Calculated properties

At the RPBE//rev-vdW-DF2 level, CH3NC(CH3)NCH2/NiSi(010) (Ni/Si-terminated, axis convention b < a < c) (remark: the same calculation in rev-vdW-DF2 missed its lab check) shows an adsorption energy (negative if bound) of -2.40 eV and a formation energy (against CH4(g), NH3(g) and H2(g)) of 4.38 eV. According to rev-vdW-DF2, Co(acac)2 adsorbed on Si-terminated CoSi2(111) precovered with 2.7 acac per nm² (1.49 nm² cell, acac: acetylacetonate) (remark: this method missed its lab check on clean surfaces; an adsorbed state may be short-lived; the search may have missed a lower arrangement of the layer) has an adsorption energy (negative if bound) of -0.92 eV. At the RPBE-D3//r2SCAN+rVV10 level, GaMe3 adsorbed on graphite(0001) (non-dissociative adsorption, θ = 0.77 nm⁻²) (remark: not checked against measurements) shows an adsorption energy (negative if bound) of -0.52 eV. At the RPBE-D3//r2SCAN+rVV10 level, RuO4 on rutile TiO2(110) with a chlorinated surface of 2.6 terminal and 2.6 bridging Cl per nm² (non-dissociative adsorption, θ = 0.87 nm⁻²) (remark: not checked against measurements; depends on the slab's thickness) shows an adsorption energy (negative if bound) of -0.94 eV. According to RPBE//rev-vdW-DF2, Ti(C6H6)2(ads) on TiSi2(111) (C54 phase, Si-terminated, precovered with CH3 at 7.7 × 10¹⁴ cm⁻²) (A = 1.82 nm²) (remark: the same calculation in rev-vdW-DF2 missed its lab check on clean surfaces; the surface itself rearranges) has an adsorption energy (negative if bound) of 0.55 eV. At the rev-vdW-DF2 level, Si3H8 adsorbed on a silicon-terminated Mo3Si(110) slab precovered with 5.9 iodine atoms per nm² (A = 1.35 nm²) (remark: this method missed its lab check on clean surfaces; it may split as it lands) shows an adsorption energy (negative if bound) of -0.37 eV. At the RPBE//rev-vdW-DF2 level, Sc(acac)3 adsorbed on Al/Sc-terminated Al3Sc(111) precovered with 4.9 CH3 per nm² (2.03 nm² cell, acac: acetylacetonate) (remark: the same calculation in rev-vdW-DF2 missed its lab check on clean surfaces) shows an adsorption energy (negative if bound) of 2.80 eV. According to HSE06-D3//r2SCAN+rVV10, SiMe3(NHSiMe3) adsorbed on fluorinated bixbyite Y2O3(111), with 3.1 bridging F per nm² (non-dissociative adsorption, θ = 0.52 nm⁻²) (remark: not checked against measurements) has an adsorption energy (negative if bound) of -1.46 eV.